Simulation summary

tetragonal Ca4MnO5 (I4/m, #87) by HSE06 → calculated band gap 4.43 eV
YSc3Te6 (P21/m) by HSE06 → calculated band gap 0.63 eV